DFT results

r2SCAN-D4//ωB97X-D3(BJ) predicts that the gas-phase dissociative ionization e⁻ + WO2H2 → W(O)H2 + O⁺ + 2 e⁻ (remark: not checked against measurements) has a thermodynamic threshold (T = 0 K) of 21.38 eV.
PBE0-D3(BJ)//ωB97X-D3(BJ) gives the gas-phase ion-pair formation e⁻ + W(CO)3(PH3) → W(CO)2(PH3)⁻ + CO⁺ + e⁻ (remark: not checked against measurements) a thermodynamic threshold (T = 0 K) of 15.02 eV.
r2SCAN-D4//ωB97X-D3(BJ) gives the gas-phase dissociative electron attachment e⁻ + ZnCl(hmds) → ZnCl⁻ + hmds (hmds: bis(trimethylsilyl)amido) (remark: not checked against measurements) a thermodynamic threshold (T = 0 K) of 1.70 eV.
B2GP-PLYP-D3(BJ)//ωB97X-D3(BJ) gives the gas-phase dissociative ionization e⁻ + SiF3(NMe2) → SiF3 + NMe2⁺ + 2 e⁻ (remark: not checked against measurements; a ground state's spin is unsure; the ion is taken intact, though it has a lower isomer) a thermodynamic threshold (T = 0 K) of 13.31 eV.
B2GP-PLYP-D3(BJ)//ωB97X-D3(BJ) gives dissociative electron attachment to gas-phase LaCl3(C2H4) producing LaCl3⁻ and C2H4 (remark: not checked against measurements) a thermodynamic threshold (T = 0 K) of -0.71 eV.
CCSD(T)//ωB97X-D3(BJ) gives the gas-phase dissociative ionization e⁻ + ScOBr → ScBr + O⁺ + 2 e⁻ (remark: not checked against measurements; a large triples correction; a ground state's spin is unsure) a thermodynamic threshold (T = 0 K) of 20.84 eV.
ωB97M-V//ωB97X-D3(BJ) predicts that the gas-phase dissociative ionization e⁻ + MgH(vinyl) → MgH + C2H3⁺ + 2 e⁻ (remark: not checked against measurements) has a thermodynamic threshold (T = 0 K) of 11.59 eV.
CCSD(T)//ωB97X-D3(BJ) gives gas-phase negative ion formation via e⁻ + MoOS2 → MoOS⁻ + S (remark: not checked against measurements; some of this molecule's thresholds have a large triples correction) a thermodynamic threshold (T = 0 K) of 1.93 eV.
r2SCAN-D4//ωB97X-D3(BJ) predicts that the gas-phase electron-impact dissociative ionization ZrF3(OH) + e⁻ → F⁺ + ZrF2(OH) + 2e⁻ (remark: not checked against measurements) has a thermodynamic threshold (T = 0 K) of 24.22 eV.
PBE0-D3(BJ)//ωB97X-D3(BJ) gives the gas-phase ion-pair formation e⁻ + Ta(iPr)Cl4 → Ta(iPr)Cl3⁺ (rearranged) + Cl⁻ + e⁻ (remark: not checked against measurements) a thermodynamic threshold (T = 0 K) of 6.83 eV.
CCSD(T)//ωB97X-D3(BJ) predicts that the SnF(NH2) + F⁻ channel of DEA to gaseous SnF2(NH2) (remark: not checked against measurements) has a thermodynamic threshold (T = 0 K) of -0.44 eV.
PBE0-D3(BJ)//ωB97X-D3(BJ) predicts that the gas-phase dissociative electron attachment e⁻ + HfH(vinyl)3 → Hf(vinyl)3 + H⁻ (remark: not checked against measurements) has a thermodynamic threshold (T = 0 K) of 2.64 eV.
PBE0-D3(BJ)//ωB97X-D3(BJ) gives the gas-phase dissociative electron attachment e⁻ + AlMe → Al⁻ + CH3 (remark: not checked against measurements) a thermodynamic threshold (T = 0 K) of 2.43 eV.
PBE0-D3(BJ)//ωB97X-D3(BJ) predicts that the gas-phase dissociative ionization e⁻ + GaH2(OMe) → GaH2 + OCH3⁺ (rearranged) + 2 e⁻ (remark: not checked against measurements) has a thermodynamic threshold (T = 0 K) of 11.16 eV.
ωB97M-V//ωB97X-D3(BJ) predicts that the gas-phase dissociative electron attachment e⁻ + IrCp(CO) → Ir(CO)⁻ + Cp (remark: not checked against measurements; a ground state's spin is unsure) has a thermodynamic threshold (T = 0 K) of 2.28 eV.
r2SCAN-D4//ωB97X-D3(BJ) gives the gas-phase ion-pair formation e⁻ + SnF4(NHMe2) → SnF4⁻ + HNMe2⁺ + e⁻ (remark: not checked against measurements) a thermodynamic threshold (T = 0 K) of 6.89 eV.